crystal  symmetry  system  method  remark  result
surface reaction CH2CH(CH)O* + O* ⟶ CH2CH(C)O* + OH* on the Mo(321) slab  -  -  rev-vdW-DF2  this method missed its lab check  activation barrier from the separately adsorbed reactants 1.44 eV
AlMe3 adsorbed on amorphous Al2O3 with 7.2 OH per nm²  -  coverage 0.90 per nm², intact  HSE06-D3//r2SCAN+rVV10  not checked against measurements; one small patch, and a learned potential made the glass; counts from the monomer, though the vapour can be largely dimers; the surface is metastable, as it has a lower form; at best metastable, as a reacted form is lower in r2SCAN+rVV10; a bond of the surface opens  adsorption energy (negative if bound) -1.93 eV
amorphous SiO2 with 4.1 OH per nm²  -  reaction [C4H12NSi]* + Ru(acac)2(CO)2 → [C4H12NSi]Ru(acac)2(CO)* + CO (Ru(acac)2(CO)2 = bis(acetylacetonato)dicarbonylruthenium) at a full inhibitor layer of bis(dimethylamino)dimethylsilane (bound by SiMe2(NMe2)2 + H* → SiC4H12N* + C2H7N; 2.1 per nm²), 1.45 nm² cell  r2SCAN+rVV10  one patch of a glass that a learned potential made; the slab has a lower form  Bader charge of the reacting N atom at the transition state -1.40 e; Bader charge of the reacting Ru atom at the transition state 1.32 e; Bader charge of the reacting C atom at the transition state 1.20 e
Si_2O≡Si dangling bond near the Si(001)/HfO2 interface  -  0.4 Å into the Si from interface 1, the upper (001) face of Si against HfO2, total charge 0, reaction: Si• + HF → Si-F + H  HSE06  one path at one site in one model; the released atom ends up bonded, not free; an end point may not be fully relaxed; more than one step, with one saddle converged; not checked against measurements  energy of the transition state relative to the neutral dangling bond alone and HF in the gas 0.38 eV
reaction Ti(CH3)2Cp2* → Ti(CH3)2(Cp)* + (Cp)* on Si-terminated C54-TiSi2(111)  -  -  harmonic transition-state theory on r2SCAN+rVV10//rev-vdW-DF2  the same calculation in rev-vdW-DF2 missed its lab check on barriers; a much lower path may exist; DFT didn't follow the whole path  log10 of the forward rate constant in s⁻¹ (200 °C) 1.1; log10 of the forward rate constant in s⁻¹ (300 °C) 3.2; log10 of the forward rate constant in s⁻¹ (400 °C) 4.7; log10 of the reaction probability per collision from the gas (300 °C) -8.4
gas-phase dissociative ionization e⁻ + Sn(OMe)4 → Sn(OMe)3⁺ + OCH3 + 2 e⁻  -  -  B2GP-PLYP-D3(BJ)//ωB97X-D3(BJ)  not checked against measurements  thermochemical threshold energy at 0 K 10.64 eV
HF on the (0001) surface of ruthenium precovered with 9.8 fluorine atoms per nm²  -  1.02 nm² cell  optB88-vdW//rev-vdW-DF2  the same calculation in rev-vdW-DF2 missed its lab check on clean surfaces; an adsorbed state may be short-lived  adsorption energy (negative if bound) -0.76 eV
the aqueous reaction HF + Sn(OH)3(NHSn(OH)3) → Sn(OH)3(NH2) + SnF(OH)3  -  undissociated molecules at 1 mol/L in pure water, no explicit solvent  ωB97M-V/SMD//B3LYP-D4  checked against only a few measurements; the continuum hydrates HF too weakly  Gibbs energy of reaction at 25 °C -43.2 kJ/mol; electronic energy of reaction -28.4 kJ/mol
the gas-phase ion-pair formation e⁻ + SiF4(NH3) → SiF4⁻ + NH3⁺ + e⁻  -  -  CCSD(T)//ωB97X-D3(BJ)  not checked against measurements  thermochemical threshold energy at 0 K 10.90 eV
non-crystalline In–Ga–Zn oxide with [In]:[Ga]:[Zn] = 3:1:1  -  In atom (with a share of the trapped electrons; neighbours O at 2.13, 2.13 and 2.49 Å; nearest metal In at 2.95 Å; 2.92 Å from the defect) at interstitial H (charge -1; as a hydroxyl; nearest metals In at 2.7 Å, In at 2.7 Å, In at 2.9 Å, In at 3.0 Å and Ga at 3.0 Å)  HSE06 on r2SCAN geometries  such values missed their lab check, which had only other elements; a learned potential made the glass; metals trap two of the electrons, and in HSE06 such forms are almost never as stable as charge +1  quadrupole coupling C_Q of ¹¹⁵In 399 MHz; field-gradient asymmetry η 0.55
homogeneous gas reaction in which NbI5 and AlCl3 swap ligands to yield NbClI4 and AlCl2I  -  -  collision-limit rate theory on ωB97M-V//ωB97X-D3(BJ)  not checked against measurements; no saddle was found, and the real rate may be far lower  log10 of an upper bound on the rate constant in cm³ molecule⁻¹ s⁻¹ (100 °C, high-pressure limit) -9.7; log10 of an upper bound on the rate constant in cm³ molecule⁻¹ s⁻¹ (200 °C, high-pressure limit) -9.7; log10 of an upper bound on the rate constant in cm³ molecule⁻¹ s⁻¹ (300 °C, high-pressure limit) -9.6; log10 of an upper bound on the rate constant in cm³ molecule⁻¹ s⁻¹ (400 °C, high-pressure limit) -9.6
intermediate in the aqueous cleavage of the Si-O bond of Si(OSiH3)2F-OSiH3 (a cluster model of SiO2) by acid hydrolysis with H3O⁺  -  3 further explicit waters, etchant at 1 mol/L, associative path; at this point: adduct  ωB97M-V/SMD//B3LYP-D4  -  Si-O Wiberg bond order (bond to the leaving group) 0.72; intrinsic atomic orbital charge on the central Si 1.92 e; intrinsic atomic orbital charge on the leaving O -1.01 e
Al3Nb (niobium trialuminide)  I4/mmm, tetragonal  W replacing Nb, D022 structure  PBEsol  not checked against measurements  formation energy relative to that of W's most stable site (extreme Al-rich limit, where a native defect costs no energy) 0.00 eV; formation energy relative to that of W's most stable site (extreme Nb-rich limit, where a native defect costs no energy) 0.09 eV; formation energy relative to that of W's most stable site (chemical potentials midway between their two extremes) 0.00 eV
NiSi (nickel monosilicide)  Pnma, orthorhombic  Ti diffusion via vacancies, on Ni's site, paired with a vacancy of Ni, axes b < a < c  r2SCAN  not checked against measurements  solute-vacancy binding energy (positive if they attract) 0.24 eV
monoclinic hafnium oxide  P2_1/c, monoclinic  defect pair of N at an interstitial site and Si replacing Hf, charge +1, C1 symmetry, local vibrational mode: the 4th highest of 4, mainly a stretch of O-Si  r2SCAN  its lab check passed, but had no case like this  harmonic wavenumber 874 cm-1; harmonic wavenumber (³⁰Si in place of ²⁸Si at the defect's Si) 866 cm-1; harmonic wavenumber (¹⁸O in place of ¹⁶O at an O 1.65 Å from the defect's Si) 850 cm-1
substitutional Ir at the Sc site 2.6 Å below the Al/Sc-terminated Al3Sc(111) surface  -  -  BEEF-vdW on rescaled rev-vdW-DF2 geometries  the same calculation in rev-vdW-DF2 missed its lab check on pure metals  substitution energy (Ir taken from solid Ir, Sc returned to solid Sc) 0.63 eV; segregation energy (from the like site 4.9 Å deep, negative if this site is favored) -0.67 eV
polar orthorhombic (Pca21) Hf0.5Zr0.5O2 with Ce on 6.25% of the cation sites  -  (001) film at -2% biaxial strain, one quasi-random Hf15Zr15Ce2O64 cell  r2SCAN+rVV10  not checked against measurements  calculated band gap (counting any defect levels) 2.5 eV
rearranged OH-terminated amorphous InGaZnO4 after adsorption of 6.9 HCl/nm²  -  1.16 nm² cell  r2SCAN+rVV10  a rebuilt layer, which a real surface needn't reach; one patch of a glass that a learned potential made  mean Bader charge before the modification (surface O bonded to 1 H of the added atoms) -1.29 e; mean Bader charge after the modification (surface O bonded to 1 H of the added atoms) -1.29 e; mean length of the intact back bonds to Ga, In, Zn before the modification (surface O bonded to 1 H of the added atoms) 1.899 Å; mean length of the intact back bonds to Ga, In, Zn after the modification (surface O bonded to 1 H of the added atoms) 1.959 Å
hydrogen transfer from CNH* to the Sc/Si-terminated ScSi(010) surface (c < a < b axis convention) to give CN* and H*  -  -  harmonic transition-state theory on RPBE//rev-vdW-DF2  -  log10 of the forward rate constant in s⁻¹ (200 °C) 5.4; log10 of the forward rate constant in s⁻¹ (300 °C) 6.9; log10 of the forward rate constant in s⁻¹ (400 °C) 7.9
1:9 reaction of gaseous MoI4 and SiH2Cl2 yielding one formula unit of solid MoSi2 plus SiI4(g), 6 SiHCl3(g) and 6 H2(g)  -  -  CCSD(T) with measured sublimation enthalpies and rev-vdW-DF2's formation energy of the solid  -  reaction enthalpy at 298 K -4.71 eV
Ga13Nb5  Cmmm, orthorhombic  r2SCAN structure, axes c < a < b  LAK  -  mean Fermi velocity 4.69 ×10⁵ m/s
dissociation of adsorbed CH3O into CH3* and O* on Al-terminated θ-CuAl2(001)  -  -  optB88-vdW//rev-vdW-DF2  the same calculation in rev-vdW-DF2 missed its lab check  activation barrier from the adsorbed reactant 1.05 eV
amorphous In-Ga-O with In:Ga = 3:1  -  In atom (bonded to 5 O and 1 H; to 6 O without the defect; 2.05 Å from the defect) at an O vacancy holding one H (charge -1; as H on metal; the missing O was bonded to 3 In and 1 Ga; nearest metals In at 2.1 Å, Ga at 2.2 Å, In at 2.5 Å, In at 2.7 Å and In at 3.7 Å)  r2SCAN  such values missed their lab check, which had only other elements; a learned potential made the glass; it may ionize in a larger cell; metals trap two of the electrons, and in HSE06 such forms are almost never as stable as charge +1  quadrupole coupling C_Q of ¹¹⁵In 215 MHz; field-gradient asymmetry η 0.50
N-doped 2H-WS2 (P63/mmc) with 1.56% of S sites substituted (5.7×10²⁰ cm⁻³)  -  bulk layered crystal, periodic array of neutral dopants, at the undoped r2SCAN+rVV10 lattice, no spin-orbit coupling  LAK on r2SCAN+rVV10 geometries  not checked against measurements  spectral weight kept by the unfolded band (at the Fermi surface) 54 %; share of the band on N (at the Fermi surface) 9.5 %; share of the band on the replaced atom before doping (at the Fermi surface) 0.5 %